{"compound": "amorphous SiO2 on amorphous InGaZnO4 (model 2)", "system": "In atom (bonded to 1 N at 2.07 Å and 4 O at 2.12 to 2.21 Å; bonded to the added N; 1.2 Å into the amorphous InGaZnO4 from the interface) at an O vacancy with 2 N in place of 2 O beside it (charge 0; 2.6 Å into the amorphous InGaZnO4 from the interface) in a stack", "method": "PBEsol ΔSCF on HSE06 geometries", "remark": "atoms' shifts narrowly missed their lab check; one small model of the interface; includes a wider rearrangement of the stack; atoms move off their sites", "In 3d chemical shift from the average binding energy in the bulk-like region of the amorphous InGaZnO4 in the absence of the defect [eV]": -0.12, "In 3d initial-state shift with respect to the average binding energy in the interior of the amorphous InGaZnO4 without the defect [eV]": -0.19, "final-state shift ΔEFS(In 3d) vs. the mean line inside a-InGaZnO4 without the defect [eV]": 0.07}
{"compound": "aqueous-phase reaction of H2O with Si(OH)3-SiH2F (Si cluster model) that breaks the Si-Si bond", "system": "in neat water with 3 additional explicit waters, associative route", "method": "ωB97M-V/SMD//B3LYP-D4", "remark": "this method missed its lab check", "Gibbs energy of activation at 25 °C taken as the largest increase from the reactants or any preceding minimum [kJ mol⁻¹]": 97.0, "log10 of the per-bond transition state theory rate in s⁻¹ at 25 °C in pure H2O": -4.2}
{"compound": "amorphous InGaZnO_x (In/Ga/Zn molar ratio 1/4/1)", "system": "O atom (of a hydroxyl; neighbours Ga at 1.84 Å (which has 4 O), Zn at 2.05 Å (4 O); H at 0.981 Å; 0.98 Å from the defect) at interstitial H (charge +1; as a hydroxyl; nearest metals Ga at 2.4 Å, Zn at 2.5 Å, Ga at 3.1 Å, Ga at 3.2 Å and Ga at 3.3 Å), broadened by 1 eV, energy scale aligned to the experimental peak of ZnO", "method": "LAK with a full core hole on r2SCAN geometries", "remark": "such values missed their lab check; a learned potential made the glass; includes a lasting rearrangement of the glass", "leading-edge position of the O K-edge XAS at σ_abs = 0.25 Mb [eV]": 533.91, "E_centroid (O K-edge XAS, 528–548 eV) [eV]": 539.37, "position of the 1st of 2 absorption peaks at the O K edge [eV]": 537.1, "O K-edge XAS peak position (peak 2 of 2) [eV]": 545.7}
{"compound": "hydroxylated monoclinic (-111) HfO2 with surface densities of 2.3 × 10¹⁴ cm⁻² terminal OH, 2.3 × 10¹⁴ cm⁻² bridging OH and 2.3 × 10¹⁴ cm⁻² H2O", "system": "surface O atom (bonded to 3 Hf, and to Mo of the adsorbate; 1.3 Å below the adsorbate-free surface's top heavy atom) beside intact adsorbed MoO2Cl2, adsorption density 0.76 nm⁻²", "method": "r2SCAN+rVV10", "remark": "a bond of the surface opens", "shortest O–Hf bond [Å]": 2.13, "O-Hf bond length (max) [Å]": 2.47, "length of the O-Mo bond to the adsorbed species [Å]": 2.01}
{"compound": "Y adatom on Al(100)", "method": "r2SCAN+rVV10", "nearest-neighbor Al distance at the saddle point of the minimum-barrier hop [Å]": 2.75, "adatom height at the transition state of the easiest hop, relative to the clean surface's outermost atom [Å]": 1.92, "adatom local spin magnetic moment, magnitude, by Hirshfeld analysis at the saddle of the minimum-barrier hop [μ_B]": 0.00}
{"compound": "c-silicon", "system": "defect pair of bismuth on a lattice site and selenium on a lattice site, charge 0, spin 1/2, about C3v symmetry, nucleus: Si with 4 Si at 2.34 to 2.36 Å, 5.79 Å from the atom with the most spin, mean of 3 alike", "method": "PBEsol on HSE06 geometries", "remark": "probably depends on the cell's size; the isotropic part lacks core polarization", "isotropic HFCC of ²⁹Si [MHz]": -20.3, "axial spin-dipolar term b of the ²⁹Si A-tensor (A∥ = a_iso + 2b) [MHz]": -0.51}
{"compound": "OH⁻/N(CH3)4⁺ attack on the Si–N bond of Si(OSiH3)2(NH2)–NHSiH3 (SiON cluster model) in water", "system": "associative mechanism, 3 additional explicit waters, preformed etchant complex at 1 mol/L", "method": "ωB97M-V/SMD//B3LYP-D4", "remark": "this method missed its lab check; probably overstates the barrier, as another protonated group would leave first; ωB97M-V's Si-N barriers are far below those from measured etch rates", "ΔG‡ at 25 °C (maximum rise in G from the reactants or any prior on- or off-path minimum) [kJ mol⁻¹]": 48.7, "decadic logarithm of the Eyring–Polanyi rate per bond in s⁻¹ at 25 °C with the pre-formed etchant complex at 1 mol dm⁻³": 4.3}
{"compound": "Ru(acac)(CO)2 adsorbed on Al/Ru-terminated RuAl(110)", "system": "acac: acetylacetonate", "method": "r2SCAN+rVV10//rev-vdW-DF2", "remark": "the same calculation in rev-vdW-DF2 missed its lab check; the slab's lower magnetic state isn't used", "formation energy ΔEf with respect to solid ruthenium and gaseous CH4, H2O and H2 [eV]": 7.22}
{"compound": "3C-silicon carbide", "space_group": "F-43m", "system": "defect pair of a phosphorus substitutional on silicon and a silicon vacancy defect, 3C polytype, charge state -1, S = 1, approximately Cs symmetry", "method": "DD-PBE0 on HSE06 geometries", "remark": "such values missed their lab check; not corrected for spin contamination; values under 150 MHz may be the supercell's", "axial ZFS DSS from the spin-spin interaction alone [MHz]": 1852, "magnitude of the transverse zero-field splitting from dipolar spin-spin coupling alone [MHz]": 53}
{"compound": "[Y(C2H4O7P2)(H2O)4]- (solvent: water)", "system": "capped trigonal prismatic, singlet, ligand bound by 3 phosphoryl O, protonated at alcohol O; ligand, in any protonation state: 1-hydroxyethane-1,1-diphosphonate", "method": "B3LYP-D4/C-PCM with no outer waters", "O–H bond length of the H with the most positive partial charge [Å]": 0.971, "zero-point energy correction [kJ mol⁻¹]": 474.0, "coordination number of the Y center": 7}
{"compound": "w-AlN(0001) capacitor (Nb(111) electrodes, shorted, V = 0)", "system": "8-cation-layer monodomain film, abrupt interfaces, body-centered cubic niobium strained to match", "method": "LDA on r2SCAN+rVV10 geometries", "remark": "not checked against measurements; an electrode reconstructed", "out-of-plane electric field in the film (negative when opposite to the polarization) [MV/cm]": 0.9}
{"compound": "2H-aluminum nitride", "system": "defect pair of a boron substitutional on aluminum and a beryllium substitutional on aluminum, charge 0, spin 1/2, about C1 symmetry, nucleus: Al with 4 N at 1.86 to 1.96 Å, 1.96 Å from the atom with the most spin", "method": "PBEsol on HSE06 geometries", "²⁷Al quadrupolar coupling constant [MHz]": 6.22, "Voronoi spin population of the atom [electrons]": 0.003}
{"compound": "one Cd atom on free-standing monolayer GaSe with one Se vacancy in the upper face", "system": "where it lands from below", "method": "r2SCAN+rVV10", "remark": "this method missed its lab check", "out-of-plane position relative to the sheet centre plane [Å]": -5.45}
{"compound": "zinc-blende gallium arsenide", "system": "defect pair of a magnesium substitutional on gallium and interstitial hydrogen, charge 0, Cs symmetry, atom: the defect's H, with 1 As and 1 Mg as neighbours", "method": "r2SCAN", "remark": "the cell may be too small", "valence angle ∠(As–H–Mg) [deg]": 146}
{"compound": "bare Ag(111)", "system": "ordered monolayer of the thiol C11H22S (R-SH → RS* + ½ H2, R = undec-10-enyl), 4.63 molecules per nm², 1 per cell", "method": "rev-vdW-DF2", "remark": "this kind of calculation missed its lab check; without the metal adatoms that real thiolates bind; such tilts were far too large", "angle between the chain axis and the surface normal [deg]": 38}
{"compound": "P segregated to the coincidence interface between Ru(0001) and TiN(001)", "system": "1 solute per 1.01 nm², 16:11 surface unit cell match, twist angle 4.3°, TiN strain 3.1% and -0.2%", "method": "r2SCAN", "remark": "this method missed its lab check; an idealized interface, with no sites tried inside the TiN", "ΔW_sep per solute atom (Rice-Wang), solute on the TiN fracture surface, negative for embrittlement [eV]": 1.54, "change in work of separation per unit area, solute on the TiN fracture surface [J m⁻²]": 0.24}
{"compound": "α-cristobalite SiO2(101) surface with 4.9 single silanol groups per nm²", "system": "O atom (in ClHOSb; bonded to H and Sb; accepting an H bond from O, donating an H bond to O) of the adsorbed product of the step O-SbCl2* + H2O → O-SbCl(OH)* + HCl (earlier: SbCl3 binds at O-H and loses Cl as HCl), adsorption density 0.61 nm⁻²", "method": "HSE06 ΔSCF on r2SCAN+rVV10 geometries", "remark": "its lab check passed, but had no case like this; the product may have lower forms; less sure, as electrons probably drifted into a level that the hole pulls down", "O 1s binding energy (referenced to the vacuum level of the adsorbate-free surface, calibrated to one measured line) [eV]": 537.88, "O 1s binding energy shift relative to the substrate peak [eV]": -0.07}
{"compound": "amorphous In-Zn-O with In:Zn = 1:5", "system": "Zn atom (bonded to 4 O; 2.58 Å from the defect) at interstitial H (charge +1; as a hydroxyl; nearest metals Zn at 2.3 Å, Zn at 2.4 Å, Zn at 2.6 Å, Zn at 2.7 Å and Zn at 2.8 Å)", "method": "LAK on r2SCAN geometries", "remark": "such values missed their lab check; a learned potential made the glass; includes a lasting rearrangement of the glass", "⁶⁷Zn C_Q [MHz]": 18.9}
{"compound": "second intermediate in the aqueous cleavage of the Si-N bond of SiCl(OH)2-NHSiH3 (a cluster model of nitride with leftover Cl) by water (helped by NH3)", "system": "3 further explicit waters, etchant at 1 mol/L, associative path; at this point: adduct", "method": "ωB97M-V/SMD//B3LYP-D4", "WBI(Si–N_leaving)": 0.47, "net atomic charge of the silicon centre from intrinsic atomic orbitals [e]": 1.76, "q_IAO(leaving N) [e]": -0.95}
{"compound": "Zr-site-substituted SrZrO3 in the perovskite structure (1 C per 8 f.u.)", "system": "unstressed, P1 symmetry, axes ordered a ≤ b ≤ c (pseudocubic)", "method": "PBEsol on r2SCAN+rVV10 geometries", "remark": "this method missed its lab check", "optical dielectric constant ε_opt (E ∥ a)": 4.34, "ε^∞_bb": 4.35, "electronic (ion-clamped) permittivity along c": 4.39}
{"compound": "hexagonal gallium nitride", "space_group": "P63mc", "system": "substitutional Co on the Ga site at a pure-edge threading dislocation (b = a), Burgers vector 1/3⟨11-20⟩, line along [0001], glide plane (1-100), core structure: 8 ring, one defect per 10.4 Å of line", "method": "r2SCAN", "nearest-neighbour distance of Co in the bulk, charge state -1 [Å]": 2.01, "net charge on the cobalt atom from Löwdin population analysis, for the bulk defect with total charge -1 [e]": 1.22, "Hirshfeld-projected atomic moment of cobalt in the bulk for defect charge -1 [μ_B]": 2.50}
{"compound": "a shorted capacitor of polar (Pca21) Hf0.5Zr0.5O2 (001) between Mo(110) electrodes", "system": "8 cation planes thick, ordered alloy, bcc Mo strained to fit the film, abrupt single-domain model, polarization counted from cubic fluorite, with Mg in place of all the outermost cations and 1 O removed for each outermost cation at its top interface, polarized away from the top interface, at the interface that the polarization points away from", "method": "r2SCAN+rVV10", "remark": "not checked against measurements; the film became distorted at an interface; the film reconstructed here", "distance along the interface normal from the film's last cations to the 1st electrode layer [Å]": 2.81, "buckling Δz of the first electrode plane [Å]": 0.24, "QTAIM charge per unit area on the closer half of the electrode [e/nm²]": 0.84}
{"compound": "the reaction NiCl2* → NiCl* + Cl* on Ni-terminated δ-Ni2Si(100) (axes b < a < c) precovered with 11.5 H per nm²", "system": "1.05 nm² cell", "method": "r2SCAN+rVV10//rev-vdW-DF2", "remark": "the same calculation in rev-vdW-DF2 missed its lab check on clean surfaces' barriers; the layer rearranges into a higher form than its reference, and a lower one may exist", "Ea,rev (from separately adsorbed products) [eV]": 1.02}
{"compound": "single layer of SnS-type SiGeSeTe with Si and Te in the upper sublayer and Ge and Se in the lower sublayer", "system": "optimized after seeding polar displacements", "method": "LDA", "remark": "not checked against measurements; another form is lower than the polar one", "armchair lattice constant [Å]": 4.077, "unit-cell length along the zig-zag direction [Å]": 3.978, "vertical centre-to-centre distance between the highest and lowest atoms [Å]": 2.76, "polar displacement of the metal atoms along the armchair direction [Å]": 0.227, "in-plane 2D electric polarization [pC/m]": 329, "electrostatic potential difference (top vacuum minus bottom vacuum) [V]": -0.083}
{"compound": "the reaction Al(CH3CH(CH2)CH3)(Me-amd)* → Al(Me-amd)* + CH3CH(CH2)CH3* on Al/Cu-terminated η2-CuAl(001) (axes b < c < a)", "system": "Me-amd: N,N'-dimethylacetamidinate", "method": "rev-vdW-DF2", "remark": "this method puts whole depositions too far uphill", "energy change of the surface reaction, each species adsorbed on its own [eV]": 0.60}
{"compound": "pristine β-Si3N4(0001)", "system": "C atom (bonded to H and 2 C, and to Si of the surface) of intact adsorbed Pt(MeCp)Me3, adsorption density 0.67 nm⁻²", "method": "PBEsol ΔSCF on r2SCAN+rVV10 geometries", "remark": "not checked against measurements; the surface is metastable, as it has a lower form; partly dissociated, with a bond stretched by over 18%; at best metastable, as a reacted form is lower", "core-level C 1s binding-energy shift (relative to C bonded to H, 2 C and Pt in gaseous Pt(MeCp)Me3, 1.41, 1.43 and 2.33 Å from its heavy neighbours) [eV]": -0.45}
{"compound": "InGaZnO4", "space_group": "P2/m", "system": "Al on Ga's site next to interstitial O, with its cations ordered, net spin 0 μB at charge +2 and 1 μB at charge +1", "method": "DD-r2SCAN", "remark": "one vibration describes it poorly; from an extrapolated curve; such values missed their lab check", "Huang-Rhys parameter for charge state +2, from the relaxed geometry of charge state +1": 58, "Huang-Rhys parameter for charge state +1, from the relaxed geometry of charge state +2": 140}
{"compound": "amorphous form of Ga2O3", "system": "Ga atom (bonded to 4 O; 3.59 Å from the defect) at interstitial H (charge -1; as H on metal; nearest metals Ga at 1.7 Å, Ga at 1.8 Å, Ga at 2.6 Å, Ga at 2.9 Å and Ga at 3.2 Å)", "method": "LAK on r2SCAN geometries", "remark": "such values missed their lab check; a learned potential made the glass; usually not the lowest form at this charge", "C_Q(⁷¹Ga) [MHz]": -20.0}
{"compound": "amorphous In-Ga-O with In:Ga = 3:1", "system": "O atom (bonded to 3 In and 1 Ga at 2.10 to 2.28 Å), pristine, quenched model 5", "method": "r2SCAN", "remark": "such values missed their lab check; a learned potential made the glass; the sign means little, as η is near 1", "¹⁷O quadrupole coupling C_Q (eQV_zz/h) [MHz]": -3.24, "EFG tensor asymmetry": 0.99}
{"compound": "a single Na adatom on Pt(100)", "method": "RPBE", "remark": "the same calculation in r2SCAN+rVV10 missed its lab check on barriers", "adatom migration barrier for hopping in the most favourable direction [eV]": 0.166}
{"compound": "reaction SiH3CH3* → SiH2CH3* + H* on Si-terminated MnP-type RhSi(011) (axes b < a < c) precovered with 4.4 CH2CHCH2 per nm²", "system": "supercell area of 1.58 nm²", "method": "rev-vdW-DF2", "remark": "this method missed its lab check on clean surfaces' barriers; the barrier may be too high, as the path starts above the reactants' lowest state; the saddle is mainly another motion than the bond's breaking; it binds differently on the clean surface", "transition-state destabilisation relative to the clean surface, both energies referenced to the gas (positive = less stable) [eV]": 0.86}
{"compound": "Sr-Ge co-doped wurtzite GaN with 8.33% Sr and 8.33% Ge on the cation sites", "system": "fully relaxed, one Ga40Sr4Ge4N48 SQS, lowest unconstrained polarization switching pathway found for 48 f.u.", "method": "PBEsol", "remark": "not checked against measurements", "activation barrier for ferroelectric switching [meV per formula unit]": 83.6}